The etch step *NH2 + *NH → *N + NH3(g) (NH3 forming from NH2 and a neighbouring NH; once the site has reacted with 3 HF) on (100)-oriented TiN with a clean surface (lateral cell area of 1.16 nm²) was studied in RPBE//r²SCAN+rVV10 (remark: not checked against measurements; a better way to the gas may need less; its electronic state is in doubt; the reference surface relaxed to a lower form), where its product desorption energy equals 0.91 eV.
Within HSE06-D3(BJ)//r²SCAN+rVV10, the etch step *Ga + *SbH2 + HCl(g) → *Ga-Cl + SbH3(g) (HCl turning SbH2 into SbH3; once the site has reacted with 2 HCl) on (110) face of GaSb with no preadsorbed species (periodic slab with a lateral area of 1.58 nm²) (remark: not checked against measurements; a better way to the gas may need less) is found to have a desorption energy of the gas-phase product of 1.14 eV.
Within r²SCAN+rVV10, the reaction NH2* + H* → NH3(g) (recombinative desorption) at two neighbouring top atoms (Ga-NH2 and Ga-H) on otherwise H-covered Al<sub>0.5</sub>Ga<sub>0.5</sub>N(0001) (H on three of every four top atoms, 1.02 nm² cell) (remark: not checked against measurements; one random arrangement of the alloy; the surface rearranged as it relaxed) is found to have a desorption energy of the gas-phase product of 1.83 eV.
The reaction N-H* + Sn(iPr)(NMe2)3 → N-Sn(iPr)(NMe2)2* + HNMe2 (first ligand exchange) on β-Si<sub>3</sub>N<sub>4</sub>(0001) with NH<sub>2</sub> at 6.0 × 10¹⁴ cm⁻² and NH at 6.0 × 10¹⁴ cm⁻² (periodic cell with a 1.50 nm² cross section) was studied in RPBE//r²SCAN+rVV10 (remark: not checked against measurements; includes a rearrangement after desorption), where its desorption energy of the gas-phase product equals -1.58 eV.
Within HSE06-D3(BJ)//r²SCAN+rVV10 with a ωB97M-V cluster correction, the etch step (*O)SnF3 + H2O(g) → *OH + SnF3(OH)(g) (H2O breaking the last Sn-O back bond; once the site has reacted with 2 HF; Sn in place of the reacting Si atom; the site also has a dative bond to *OH) on SiO<sub>2</sub>(101) surface in the α-cristobalite phase with a silanol number of 4.9 OH/nm² (single silanols) (periodic slab with a lateral area of 1.63 nm²) (remark: not checked against measurements; a better way to the gas may need less; other bonds change too) is found to have a desorption energy of the gas-phase product of 1.74 eV.
Within RPBE//r²SCAN+rVV10, the ligand transfer Cl* + Sn(acac)2 → acac* + SnCl(acac), which hands acac to a top Zn atom (originally bonded to 4 Cl) on δ-ZnCl<sub>2</sub>(100) surface (lateral cell area of 1.82 nm²) (remark: not checked against measurements; includes a rearrangement after desorption; the product has a lower form) is found to have a product desorption energy of -1.25 eV.
The etch step *OH + *OH → *O + H2O(g) (H2O forming from OH and a neighbouring OH; once the site has reacted with 2 HBr) on unpassivated hexagonal La<sub>2</sub>O<sub>3</sub>(0001) (periodic slab with a lateral area of 1.20 nm²) was studied in rev-vdW-DF2//r²SCAN+rVV10 (remark: not checked against measurements; includes a rearrangement after desorption; the product is barely a minimum), where its desorption energy of the gas-phase product equals 0.36 eV.
Within r²SCAN+rVV10, the etch step *TiF + *O + HF(g) + H2O(g) → *TiF-F + *O-H + H2O(g) (HF splitting its H-F bond over TiF and O, with H2O as the proton's relay) on fluorinated rutile TiO<sub>2</sub>(110) surface with 5.2 terminal and 5.2 bridging F atoms per nm² (lateral cell area of 1.15 nm²) (remark: not checked against measurements; a better way to the gas may need less; sensitive to the slab's thickness; the product is barely a minimum; the surface is metastable, as it has a lower form) is found to have a product desorption energy of 0.70 eV.
The etch step (*Ge)2(*GeH)Ge(SH) + HF(g) + H2O(g) → (*Ge)(*GeH)GeF(SH) + *GeH + H2O(g) (HF breaking the Ge-Ge back bond, with H2O as the proton's relay) on Ge(100)-(2×1), with one SH and one H on each dimer, and every SH on the same side of the row (at a site where one Ge atom starts bonded to S at 2.26, Ge at 2.45, Ge at 2.46, Ge at 2.50 Å, 1.28 nm² cell) was studied in ωB97M-V//r²SCAN+rVV10 (remark: not checked against measurements; a better way to the gas may need less), where its product desorption energy equals 0.51 eV.
Within rev-vdW-DF2//r²SCAN+rVV10, the ligand transfer F* + TiCl4 → Cl* + TiFCl3, which hands Cl to a top Hf atom (originally bonded to 5 F and 3 O; already with 2 Cl in place of as many F; already 2.8 Å from its original site) on fluorinated monoclinic HfO2(-111), with 18.3 F per nm² (1.31 nm² cell) (remark: not checked against measurements; includes a rearrangement after desorption; the starting surface has a lower form; the surface is metastable, as it has a lower form) is found to have a product desorption energy of -0.42 eV.
The etch step *AlF2 + *O + HF(g) + HF(g) → *AlF2-F + *O-H + HF(g) (HF splitting its H-F bond over AlF2 and O, with a second HF as the proton's relay) on fluorinated α-Al2O3(0001), with 5.1 terminal F and 5.1 bridging F per nm² (1.37 nm² cell) was studied in RPBE//r²SCAN+rVV10 (remark: not checked against measurements; a better way to the gas may need less; other bonds change too; the product isn't quite the equation's), where its desorption energy of the gas-phase product equals 0.22 eV.
The etch step *AsH2 + *AsH → *As + AsH3(g) (AsH3 forming from AsH2 and a neighbouring AsH; once the site has reacted with 3 HBr) on (110) face of GaAs with no preadsorbed species (periodic slab with a lateral area of 1.35 nm²) was studied in rev-vdW-DF2//r²SCAN+rVV10 (remark: not checked against measurements; a better way to the gas may need less; the product's form varies between like surfaces), where its desorption energy of the gas-phase product equals 0.84 eV.